First-principles data

According to r2SCAN, orthorhombic In6AsSb5 (Pmm2) has a ρ_calc of 5.574 g/cc, a mean distance to the closest neighbouring atom of 2.776 angstrom, an a of 4.585 angstrom, a unit-cell edge length b of 13.79 angstrom, a c of 6.469 angstrom and an In-site bond length averaged over the 4 nearest neighbours of 2.809 angstrom.
At the PBEsol level, ZnPd2Cu (Fm-3m) (-0.8% biaxial strain in the (110) plane) (remark: without LO-TO splitting) shows a top zone-centre optical mode of 231 cm^-1.
At the r2SCAN level, Cu2InBS4 (I-4) shows a bulk elastic modulus of 92 GPa.
According to r2SCAN, Hf2GaC (R-3m) has a ρ_calc of 11.30 g/cc, a mean distance to the closest neighbouring atom of 2.429 angstrom, an a of 3.278 angstrom, a c of 20.80 angstrom and a Hf-site bond length averaged over the 3 nearest neighbours of 2.268 angstrom.
At the PET-MAD-S 1.6 (machine-learned potential) level, orthorhombic Cd3Pd3Zn2 (Immm) shows a bulk elastic modulus of 107 GPa.
According to r2SCAN+SOC, monoclinic NaScSTe (Cc) has a ΔEf of -1.61 eV per atom.
According to r2SCAN+D3(BJ), monoclinic AsSCl (P21/m) has a calculated band gap of 1.34 eV.
According to r2SCAN, cubic NaCdIrH6 (F-43m) has a calculated band gap of 3.96 eV.